DFT results

| Compound | Space group | Case | Functional | Remark | Result |
|---|---|---|---|---|---|
| cubic InP | No. 216 | slip by 1/2[1-10] on the (111) plane, in the shuffle set, under 2% compressive biaxial strain in the plane | LDA on r2SCAN geometries | not checked against measurements | γ_us (normal relaxation only) 866 mJ/m² |
| the aqueous oxidation of the Si-Ge bond of SiH2F-GeH3 (a cluster model of SiGe) by HO2⁻ | - | 3 further explicit waters, etchant at 1 mol/L, an alternative to the lowest path found, multistep oxidation | PBE0-D3(BJ)/SMD//B3LYP-D4 | this method missed its lab check; rough, as a constrained structure stands in for a saddle; ωB97M-V's barriers for Ge and SiGe are far above those from measured etch rates | maximum Gibbs energy rise from the reactants or any minimum to a later transition state at 25 °C 41.1 kJ mol⁻¹ |
| adsorbate-free Mo (110) facet | - | surface Mo atom (bonded to 10 Mo, and to 3 C of the adsorbate; 0.1 Å above the adsorbate-free surface's top heavy atom) beside intact adsorbed thiophene, coverage 0.89 per nm² | PBEsol ΔSCF on r2SCAN+rVV10 geometries | its lab check passed, but had no case like this; at best metastable, as a reacted form is lower | Mo 3d5/2 binding energy (referenced to the Fermi level, calibrated to one measured line) 227.80 eV; Mo 3d5/2 CLS relative to the substrate component -0.10 eV |
| a-InGaZnO4 (cooling rate 3 K/ps) | - | O atom (bonded to 1 In, 1 Ga and 1 Zn at 1.83 to 2.21 Å), defect-free, quenched sample 7 | LAK on r2SCAN geometries | such values missed their lab check; a learned potential made the glass | ¹⁷O quadrupole coupling C_Q (eQV_zz/h) 3.15 MHz |
| gas-phase reaction ScCp2Cl → ScCp2 + Cl | - | - | PBE0-D3(BJ) | - | initial-state Sc-Cl bond length for the ligand that is lost 2.364 Å; total Mayer-Wiberg bond order to the leaving ligand 0.77; k_rel (relaxed force constant) of the bond undergoing dissociation 154 N/m; Q_Bader(L), L = leaving ligand, reactant geometry -0.74 e; electronic dissociation energy to unrelaxed fragments 512 kJ mol⁻¹ |
| dmbd adsorbed on Ru/Si-terminated CsCl-type RuSi(110) | - | dmbd: 2,3-dimethylbutadiene | r2SCAN+rVV10//rev-vdW-DF2 | the same calculation in rev-vdW-DF2 missed its lab check | surface binding energy of the adsorbate, E_b (negative if bound) -1.63 eV; formation energy ΔE_f with respect to gaseous CH4 and H2 4.88 eV |
| amorphous In-Zn oxide (In:Zn = 1:1) | - | O atom (bonded to 2 In and 2 Zn; 3.29 Å from the defect) at interstitial H (charge +1; as a hydroxyl; nearest metals Zn at 2.3 Å, Zn at 2.5 Å, In at 2.6 Å, Zn at 2.9 Å and In at 2.9 Å) | HSE06 on r2SCAN geometries | such values missed their lab check; a learned potential made the glass | ¹⁷O quadrupole coupling C_Q (eQV_zz/h) 3.62 MHz |
| orthorhombic IrSi | No. 62 | isolated [010] wire in vacuum, 0.47 nm in diameter,, 4 atoms per repeat, as Ir2Si2 | PBEsol on rescaled r2SCAN geometries | - | electronic density of states at the Fermi energy, N(E_F) 0.499 states/(eV atom) |
| alpha-GaN | - | Ge replacing Ga neighboring Li replacing Ga (Ge_Ga–Li_Ga), charge -1, Cs symmetry, local vibrational mode: the 4th highest of 8, mainly a stretch of N-Li, in a phonon gap | r²SCAN | its lab check passed, but had no case like this | harmonic vibrational frequency 502 cm⁻¹; vibrational frequency in the harmonic approximation with lithium-6 rather than lithium-7 in the defect centre 513 cm⁻¹; harmonic frequency ω with nitrogen-15 substituted for one nitrogen-14 atom at a distance of 2.02 Å from the defect's lithium 496 cm⁻¹ |
| α-quartz SiO2 | P3221 | P on O's site, charge -1, atom: O with 2 Si at 1.59 to 1.64 Å, 3.0 Å from the defect | HSE06 ΔSCF on r2SCAN geometries | such values missed their lab check | O 1s XPS chemical shift relative to the defect-free host -1.48 eV |
| w-AlN:Er with Er at 25% of cation sites | - | stress-free, one quasi-random Al36Er12N48 cell, lowest unconstrained path found for polarization reversal in 48 formula units | DFT-LDA | not checked against measurements | polarization switching barrier 70.8 meV per formula unit |
| gaseous InMe2Br | - | name: bromodimethylindium | ωB97X-D3(BJ) | - | Hirshfeld charge of the indium atom 0.61 e; Hirshfeld charge per methyl ligand -0.15 e; Hirshfeld charge of the bromine atom -0.30 e |
| the gas-phase dissociative electron attachment e⁻ + FeOCl → FeO⁻ + Cl | - | - | PBE0-D3(BJ)//ωB97X-D3(BJ) | not checked against measurements; a ground state's spin is unsure | reaction threshold energy from thermochemistry at 0 K 2.61 eV |
| sapphire (Al2O3) | - | Si replacing Al neighboring Si replacing Al (Si_Al–Si_Al), charge -2, atom: Si with 3 O at 1.89 Å, 1 Si at 2.17 Å and 1 Al at 2.45 Å, part of the defect | HSE06 ΔSCF on r2SCAN geometries | such values missed their lab check; the frozen core may make Si's shifts 10 to 20% too large | Si 2p binding energy minus that of silicon substituting for aluminum in charge state +1 -5.19 eV |
| *SiCl3OCH3 → *SiCl2OCH3 + *Cl on NbSi2(10-12) (Si-terminated) | - | - | RPBE//rev-vdW-DF2 | DFT didn't follow the whole path | transition-state energy relative to the gas-phase reactant 1.14 eV |
| clean, 2×1-reconstructed (001) face of silicon | - | band of the bend of SiH bonded to three Si (2 modes per cell) at the reacting site after the step NH3(g) → NH2* + H* (at the two atoms of one dimer (bare Si and bare Si)), 2.4 nm² cell | r2SCAN+rVV10 | the product may have lower forms | min. harmonic freq. in the band 595 cm⁻¹; highest harmonic frequency in the band 622 cm⁻¹ |
| antipolar orthorhombic (Pbca) Hf0.25Zr0.75O2 with uncompensated vacancies on 3.12% of the O sites | - | stress-free, one quasi-random Zr24Hf8O62 cell | r²SCAN | not checked against measurements | energy referenced to the polar Pca21 structure -14.0 meV per formula unit |
| the reaction AlCpCl* → Al(Cp)* + Cl* on Al-terminated RuAl(100) | - | - | rev-vdW-DF2 | - | Al–Cl distance in the transition state, breaking bond 3.53 Å; imaginary frequency of the transition state (magnitude, rigid slab) 19 cm⁻¹; net Bader charge of the adsorbate at the transition state 0.06 e; change in forward activation energy on including zero-point energy 0.01 eV |
| gas-phase dissociative electron attachment e⁻ + SiHMeCl2 → SiMeCl2⁻ + H | - | - | CCSD(T)//ωB97X-D3(BJ) | not checked against measurements | reaction threshold energy from thermochemistry at 0 K 1.73 eV |
| a-InGaZnO (In:Ga:Zn = 1:3:2) | - | Ga atom (with a share of the trapped electrons; neighbours O at 1.98, 1.99 and 2.02 Å; nearest metal Zn at 2.50 Å; 1.62 Å from the defect) at an O vacancy holding one H (charge -1; as H on metal; the missing O was bonded to 1 In, 1 Ga and 2 Zn; nearest metals Zn at 1.4 Å, Ga at 1.6 Å, Zn at 2.3 Å, In at 2.4 Å and Ga at 3.4 Å) | r²SCAN | not checked against measurements; a learned potential made the glass; it may ionize in a larger cell; metals trap two of the electrons, and in HSE06 such forms are almost never as stable as charge +1; without the cell's charged background, about 0.2 eV higher per unit of positive charge; with the core hole its sign may differ | Ga 1s BE shift (initial state only) vs. mean Ga BE of the defect-free film -0.07 eV; ΔE_B(Ga 1s, initial state) with respect to the same site in the defect-free cell -0.65 eV |
| amorphous In-Zn oxide (In:Zn = 2:1) | - | O atom (bonded to 3 In and 1 Zn; 3.31 Å from the defect) at interstitial H (charge -1; as a hydroxyl; nearest metals Zn at 2.2 Å, In at 2.6 Å, Zn at 2.9 Å, In at 3.1 Å and In at 3.1 Å) | LAK on r2SCAN geometries | such values missed their lab check; a learned potential made the glass; the structure isn't a minimum in HSE06; it may ionize in a larger cell; metals trap two of the electrons, and in HSE06 such forms are almost never as stable as charge +1; includes a lasting rearrangement of the glass | ¹⁷O quadrupole coupling C_Q (eQV_zz/h) 2.79 MHz |
| amorphous In-Ga oxide (In:Ga = 1:2) | - | O atom (bonded to 1 In and 2 Ga; to 1 In and 3 Ga without the defect; 3.02 Å from the defect) at interstitial H (charge +1; as a hydroxyl; nearest metals Ga at 2.4 Å, Ga at 2.4 Å, Ga at 2.7 Å, Ga at 2.8 Å and Ga at 3.0 Å) | r²SCAN | such values missed their lab check; a learned potential made the glass; includes a lasting rearrangement of the glass | ¹⁷O quadrupole coupling C_Q (eQV_zz/h) -2.78 MHz; asymmetry parameter of the nuclear quadrupole interaction 0.25 |
| wurtzite AlN with In on 16.7% of the cation sites, with the dopants filling adjacent basal planes in turn | - | stress-free, Al40In8N48 cell, lowest unconstrained path found for polarization reversal in 48 formula units | HSE06 on r2SCAN+rVV10 geometries | - | theoretical energy band gap (at the transition state) 3.36 eV |
| Rh on Ta's site in amorphous TaN | - | mean over sites | RPBE on r2SCAN geometries | not checked against measurements; a learned potential made the glass | ΔE_sub, reference: bulk Rh, bulk Ta 1.83 eV |